Crystal & Symmetry & Case & Theory & Remark & Result \\
\hline
monoclinic HfO$_{2}$ & P2$_{1}$/c & vacancy–Ti complex (V$_{\mathrm{O}}$–Ti$_{\mathrm{Hf}}$), charge -1, spin 1/2, on the O site with 3 Hf at a mean 2.08 Å, about C1 symmetry, nucleus: Hf with 7 O at 2.05 to 2.24 Å, 3.55 Å from the atom with the most spin & DD-PBE0 on HSE06 geometries & hardly checked against measurements for such a metal; the isotropic part lacks core polarization & isotropic ¹⁷⁷Hf hyperfine coupling a 7.14 MHz; axial ¹⁷⁷Hf hyperfine coupling b (A∥ = a + 2b) -0.26 MHz \\
OH-terminated α-cristobalite SiO$_{2}$(101), 4.9 single SiOH/nm² & - & reaction O-H* + Mn(EtCp)2 → O-Mn(EtCp)* + EtCpH (first ligand exchange), 1.63 nm² simulation cell & r2SCAN+rVV10 & - & length of the new Mn-O bond in the product 1.86 Å \\
amorphous InGaZnO4 (cooled at 3 K/ps) & - & Zn atom (bonded to 4 O; to 5 O without the defect; 2.49 Å from the defect) at an O vacancy (charge 0; the missing O was bonded to 1 In, 1 Ga and 2 Zn; nearest metals Ga at 1.5 Å, Zn at 1.5 Å, In at 2.2 Å, Zn at 2.5 Å and Zn at 3.6 Å) & LAK on r2SCAN geometries & such values missed their lab check; a learned potential made the glass & quadrupole coupling C_Q of ⁶⁷Zn 19.2 MHz \\
Si(100)-(2×1), with one H on each dimer atom & - & 3-hexyne adsorbed, 1.18 nm² cell & transition-state theory on HSE06-D3(BJ)//r2SCAN+rVV10 & not checked against measurements & log10 of the rate constant of molecular desorption in s⁻¹ (150 °C) 11.9; log10 of the rate constant of molecular desorption in s⁻¹ (250 °C) 12.7 \\
a-Si$_{3}$N$_{4}$ with 4.3 NH$_{2}$/nm² and 4.3 NH/nm² & - & reaction Mo(PhEt)2 → Mo(PhEt)* + PhEt (Mo(PhEt)2 = bis(ethylbenzene)molybdenum), 1.16 nm² periodic slab model & optB88-vdW//r2SCAN+rVV10 & r2SCAN+rVV10 missed its lab check on barriers; a lower path may exist; a structure isn't fully relaxed; from a constrained structure, not a true saddle; its edge-sharing tetrahedra may be unusually reactive; one patch of a glass that a learned potential made; the slab has a lower form & transition-state energy (relative to the separated reactants) 0.50 eV \\
cubic Al & Fm-3m & interstitial N paired with Si substituting for Al, cell with 108 lattice sites, defect–defect distance 3.34 Å, 2 bridging host atoms, N 4-fold coordinated to Al & DFT-r2SCAN & not checked against measurements & binding energy (positive if they attract) 0.068 eV \\
Nb in hcp Ru at the symmetric tilt grain boundary with boundary plane (10-11) and rotation axis [1-210] & - & segregation site: most open Ru, boundary area per solute atom = 0.66 nm² & DFT-r2SCAN & this method missed its lab check & segregation energy from a substitutional site in bulk Ru (negative if bound) -0.41 eV \\
reaction Si$_{2}$H$_{6}$* + Cl* → SiH$_{3}$SiH$_{2}$* + HCl* on the Cu(111) surface & - & - & harmonic transition-state theory on r2SCAN+rVV10//rev-vdW-DF2 & the same calculation in rev-vdW-DF2 missed its lab check on barriers; an adsorbate has partly split & log10 of the forward rate constant in s⁻¹ (200 °C, per site at unit coverages) 0.9; log10 of the forward rate constant in s⁻¹ (300 °C, per site at unit coverages) 3.0; log10 of the forward rate constant in s⁻¹ (400 °C, per site at unit coverages) 4.5 \\
gas-phase ion-pair formation e⁻ + TaCl5(NHMe2) → TaCl5⁻ + HNMe2⁺ + e⁻ & - & - & r2SCAN-D4//ωB97X-D3(BJ) & not checked against measurements & thermochemical threshold energy at 0 K 6.86 eV \\